Calculated properties

| compound | symmetry | case | method | remark | result |
|---|---|---|---|---|---|
| Ga3Al2B3P8 | P222, #16 | neutral vacancy on the P sublattice (V_P) (next to 1 B), 32-atom simulation cell | DFT-HSE06 | doubtful | net spin moment of the cell 0.500 μB; largest spin moment on one atom 0.060 μB |
| Zr4N5 | - | (100)-oriented film, ~11 Å thick, outermost N replaced by O | WC | - | density of states within about 0.2 eV of the Fermi level 0.200 states/eV per atom |
| TiMnSb | P4/nmm, #129 | (001) surface, 12.1-Å-thick slab | GAM | - | work function 3.41 eV |
| AgAlS2O8 | C2/m, #12 | - | mBJ | - | mean electron mass 0.65 electron masses |
| Sc2SnAs | R-3m, #166 | - | DFT-PBEsol | - | density of states within about 0.4 eV of the Fermi level 0.370 states/eV per atom |
| K6Pt3Ge2C16N18 | P1, #1 | dopants on nearby sites | DFT-PBEsol | - | interaction energy of the pair (negative for attraction) 0.013 eV |
| YZr2Ga | Cmcm, #63 | - | DFT-PBEsol | - | energy of formation -0.35 eV per atom |
| Ba3Al2Sn2 | - | (100) film, about 11 Å thick | DFT-HSE06 | - | work function 3.25 eV |
| Nb3Ge2 | P4/mbm, #127 | (100) surface, 10.2-Å-thick slab | r2SCAN+D3(BJ) | - | surface energy 2.64 J/m² |
| V3Mo3Si2 | R32, #155 | (10-10) surface, 3.9-Å-thick slab | r2SCAN+D3(BJ) | - | surface energy 3.30 J/m² |
| Rb2WF4Cl2 | C2/m | I substituting for Cl, 1 in 8 | DFT-HSE06 | - | density of states within about 0.4 eV of the Fermi level 0.024 states/eV per atom |
| CoPt2O6 | - | (10-10)-oriented film, thickness t ≈ 13 Å (ordered-cell indices) | BEEF-vdW | - | net moment 0.33 μB per atom |
| Sr2SiGeH12 | R-3m, #166 | - | revM06 | - | calculated band gap 3.86 eV |
| ScZrBi | P4/nmm, #129 | - | DFT-PBEsol | - | lowest optical phonon at the zone centre (negative if imaginary) 63.64 cm⁻¹ |
| Y3Pd3Ag2 | P63/mcm, #193 | neutral Y on the Pd site (Y_Pd), 32-atom cell, chemical potentials of the pure elements | DFT-r2SCAN | - | defect formation energy 2.05 eV |
| IrAg2Zn8 | Immm, #71 | (001) surface, 5.7-Å-thick slab | DFT-HSE06 | - | density of states within about 0.2 eV of the Fermi level 0.273 states/eV per atom |
| RhAl3 | P63/mmc, #194 | (0001) surface, 3.9-Å-thick slab | r2SCAN+rVV10 | - | density of states within about 0.2 eV of the Fermi level 1.397 states/eV per atom |
| Ti3TaCo4Si4 | Pmm2, #25 | - | DFT-PBEsol | - | energy of formation -0.52 eV per atom |
| TiHfCN | P4/mmm, #123 | (110) surface, 4.4-Å-thick slab | DFT-PBEsol | - | surface energy 1.86 J/m² |
| Sr2Pt3Al4Ge | P-4m2, #115 | Pb substituting for Ge (Pb_Ge), 1 of 4 replaced | DFT-HSE06 | - | density of states within about 0.4 eV of the Fermi level 0.405 states/eV per atom |
| Y6AlTe2 | P-62m, #189 | neutral Te self-interstitial (Te_i), 27-atom simulation cell | DFT-PBEsol | - | density of states within about 0.4 eV of the Fermi level 0.897 states/eV per atom |
| Ba3CaMg | Cmcm | neutral Ca-on-Ba antisite (4-fold site), 30-atom cell | DFT-PBEsol | - | density of states within about 0.4 eV of the Fermi level 1.398 states/eV per atom |
| MnFe3Pt4Ni8 | Pmm2, #25 | Au substituting for Pt (Au_Pt) (site 2 of 4), x_Au = 25% | DFT-r2SCAN | - | density of states within about 0.4 eV of the Fermi level 0.602 states/eV per atom; spin polarisation near the Fermi level -51.05 %; net spin moment of the cell 20.87 μB; largest spin moment on one atom 3.807 μB |
| CaMnGe2O7 | C2 | neutral Ar interstitial, 33-atom cell | DFT-PBEsol | - | net spin moment of the cell 9 μB; largest spin moment on one atom 2.509 μB |
| In2Ti2O7 | C2/m, #12 | (110) surface, 5.2-Å-thick slab | WC | - | ionization potential 6.92 eV |
| SrAgGa6 | P4/mmm, #123 | - | HSE12s | - | volume 20.7 Å³ per atom |
| Ga5P2Sb3 | Imm2 | (100) surface, 6.2 Å film | DFT-HSE06 | - | mean distance to the nearest neighbour 2.446 Å; distance between the film's outermost nuclei 4.822 Å; shortest distance between two atoms 2.329 Å |
| HfIr2In | I4/mmm, #139 | (100) surface, 8.6-Å-thick slab | MS-PBEl | - | density of states within about 0.2 eV of the Fermi level 0.522 states/eV per atom |
| Hf2CoCu3Al2 | P3m1, #156 | neutral vacancy on the Hf sublattice (V_Hf) (8-fold site), 32-atom simulation cell | DFT-HSE06 | - | density of states within about 0.4 eV of the Fermi level 0.393 states/eV per atom |
| Pd5HgSe | P4/mmm, #123 | - | DFT-PBEsol | - | volume 16.1 Å³ per atom |
| Li4SrBi2 | R-3m | neutral Bi vacancy, 49-atom cell, from the pure elements | DFT-PBEsol | doubtful | defect formation energy 2.98 eV |
| LaGaN2 | P3121 | - | DFT-HSE06 | - | lattice constant a 5.663 Å; lattice constant c 6.520 Å; density 6.511 g/cm³; mean distance to the nearest neighbour 2.047 Å; mean distance from La to its 4 nearest neighbours 2.493 Å |